Computed values

formula, space group, theory, result
CsRbK2Sb2O5, Cm, r2SCAN, electron effective mass at 14° from the normal to the bc plane 0.86 m0; me*[010] 1.5 m0; conduction-band effective mass at 14° from the c axis 4.3 m0
C9H12N6O5, P-1, r2SCAN+rVV10, effective electron mass at 16° to the [1−10] direction 3.3 m0; effective electron mass at 15° to the [110] direction 15 m0; effective electron mass at 13° to the ab-plane normal 33 m0
SrNa2Br2Cl2, C2/m, r2SCAN+rVV10, me*[010] 0.38 m0; electron effective mass perpendicular to the bc plane 0.39 m0; electron mass parallel to the c-axis 0.40 m0
Ga2CrCl8, C2/m, r2SCAN+U+rVV10, me*[010] 12 m0
WO8P2, C2/m, r2SCAN+rVV10, me*[010] 0.46 m0; conduction-band effective mass at 15° from the c axis 6.7 m0; electron effective mass at 15° from the normal to the bc plane 28 m0
Ca(HF)(AsF6)2, P21/c, r2SCAN, effective electron mass at 9° to the ab-plane normal 1.1 m0; effective electron mass at 9° to the a direction 1.1 m0; me*[010] 1.2 m0
Ca3SeS2, Immm, r2SCAN, me*[010] 0.41 m0; conduction-band effective mass along a 0.43 m0; electron mass parallel to the c-axis 0.44 m0
BiInO3 (bismuth indate), R-3, r2SCAN, me* in the ab plane 0.55 m0; electron mass parallel to the c-axis 0.47 m0
ordered CsMg0.5Zn0.5As, Ibam, r2SCAN+rVV10, conduction-band effective mass along a 0.25 m0; electron mass parallel to the c-axis 0.26 m0; me*[010] 1.1 m0
C8H11FN6O7, Cc, r2SCAN+rVV10, effective electron mass at 19° to the [101] direction 11 m0
C4H6EuN3O7, P3221, r2SCAN+rVV10, me* in the ab plane 25 m0
CaSF, Cmce, r2SCAN, electron mass parallel to the c-axis 0.41 m0; me*[010] 0.42 m0; conduction-band effective mass along a 36 m0
Ca2HfVO6, C2/m, r2SCAN+U, electron effective mass at 3° from the normal to the bc plane 0.87 m0; me*[010] 1.7 m0; conduction-band effective mass at 3° from the c axis 1.7 m0
NpLi3S3, R-3, r2SCAN, me* in the ab plane 7.1 m0; electron mass parallel to the c-axis 31 m0
CaTlRbBr6, P-31c, r2SCAN+rVV10, me* in the ab plane 1.1 m0; electron mass parallel to the c-axis 2.3 m0
V2TiAlO6, R3, r2SCAN+U, me* in the ab plane 9.8 m0; electron mass parallel to the c-axis 25 m0
CaAl12O19 (calcium hexaluminate), P63mc, r2SCAN, me* in the ab plane 0.42 m0; electron mass parallel to the c-axis 0.54 m0
TaP4S6Cl5, P-1, r2SCAN+rVV10, effective electron mass at 19° to the [110] direction 4.0 m0; effective electron mass at 20° to the [1−10] direction 8.2 m0; effective electron mass at 19° to the [10−1] direction 16 m0
trirutile magnesium antimonate, -, r2SCAN, me* in the ab plane 0.33 m0; electron mass parallel to the c-axis 0.29 m0
SnPmSbO6, P-31c, r2SCAN, me* in the ab plane 0.38 m0; electron mass parallel to the c-axis 0.47 m0
Sn2CaF6, C2/c, r2SCAN, electron mass parallel to the c-axis 1.3 m0; electron effective mass perpendicular to the bc plane 3.7 m0; me*[010] 6.2 m0
BOS, P1, r2SCAN+rVV10, conduction-band effective mass along a 0.14 m0; effective electron mass at 2° to the [01−1] direction 10 m0; effective electron mass at 4° to the [1−1−1] direction 38 m0
Mn3Mg2La5O15, P-1, r2SCAN+U, effective electron mass at 2° to the a direction 3.0 m0; effective electron mass at 4° to the [1−1−1] direction 5.3 m0; effective electron mass at 3° to the [01−1] direction 8.3 m0
Fe3Ni2P6TeO24, R3, r2SCAN+U, me* in the ab plane 2.1 m0; electron mass parallel to the c-axis 2.4 m0
NaLaPo2, R-3m, r2SCAN+rVV10, me* in the ab plane 0.50 m0; electron mass parallel to the c-axis 0.56 m0
PbC12N4H10Br2, P-1, r2SCAN+rVV10, effective electron mass at 15° to the [101] direction 1.4 m0; effective electron mass at 13° to the [1−1−1] direction 3.9 m0; effective electron mass at 28° to the [110] direction 14 m0
CoLi5F8, Cmmm, r2SCAN+U, electron mass parallel to the c-axis 14 m0; conduction-band effective mass along a 14 m0; me*[010] 25 m0
AgLaF4, P4/mmm, r2SCAN, me* in the ab plane 0.58 m0; electron mass parallel to the c-axis 0.59 m0
Cs2PtTeO6, P-3m1, r2SCAN, me* in the ab plane 12 m0; electron mass parallel to the c-axis 2.6 m0
SrIn2As2O7, R32, r2SCAN, me* in the ab plane 1.3 m0; electron mass parallel to the c-axis 0.99 m0
Cs2LiScBr6, R-3m, r2SCAN+rVV10, me* in the ab plane 5.2 m0; electron mass parallel to the c-axis 7.7 m0
C11H9F2NO2, P-1, r2SCAN+rVV10, electron effective mass me* (17° off the b-axis) 6.2 m0; effective electron mass at 7° to the a direction 23 m0